- Hf$_2$PtAl$_3$ [No. 65]: PET-OMat-S (machine-learned potential) compression modulus 130 GPa
- Ru$_2$CuAl$_3$ [No. 123]: PET-OMat-S (machine-learned potential) compression modulus 161 GPa
- CaMg$_2$S$_3$ [No. 71]: PBEsol compression modulus 71 GPa
- CsLiSnCl$_6$ [No. 149]: PBEsol compression modulus 14 GPa
- V$_3$PtN [No. 221]: HSE06 compression modulus 286 GPa
- CaCdBi$_2$S$_4$Br$_2$ [No. 12]: PBEsol compression modulus 39 GPa
- thortveitite-type cadmium pyrovanadate: r2SCAN compression modulus 96 GPa
- KZn2AlS4 [I-42m]: PET-MAD-S 1.6 (machine-learned potential) compression modulus 49 GPa
- Sc2AuAl3 [Pmm2]: PBEsol compression modulus 98 GPa
- ordered Na$_{0.5}$Li$_{0.5}$NiO$_2$ [No. 2]: PBEsol compression modulus 124 GPa
- In$_2$CS [No. 122]: PET-OMat-S+D3(BJ) (machine-learned potential) compression modulus 79 GPa
- ordered Cd$_{0.5}$Hg$_{0.5}$Se$_{0.5}$S$_{0.5}$ [No. 9]: Stillinger-Weber (force field) compression modulus 58 GPa
- ordered InBr$_{0.75}$Cl$_{0.25}$ [No. 8]: r2SCAN compression modulus 14 GPa
- Ta$_2$Sn [No. 139]: PBEsol compression modulus 179 GPa
- HfZrRuN$_3$ [No. 156]: PET-OMat-S (machine-learned potential) compression modulus 255 GPa
- ordered BeGeP$_{1.5}$Sb$_{0.5}$ [No. 5]: PBEsol compression modulus 80 GPa
- TiZr2Si2 [P4/mbm]: PBEsol compression modulus 147 GPa
- Zr$_2$TiRh [No. 123]: PBEsol compression modulus 136 GPa
- ZrPtS$_4$ [No. 8]: rVV10 compression modulus 45 GPa
- KBa$_2$PO [No. 123]: MACE-MPA-0 (machine-learned potential) compression modulus 44 GPa
- BeZn$_5$Se$_6$ [No. 156]: PBEsol compression modulus 67 GPa
- CdHgZn$_4$S$_4$Se$_2$ [No. 8]: PBEsol compression modulus 68 GPa
- Fe$_2$Co$_2$Al [No. 166]: PET-OMat-S (machine-learned potential) compression modulus 166 GPa
- Ta$_2$CrMn$_2$Fe [No. 12]: PET-OMat-S (machine-learned potential) compression modulus 206 GPa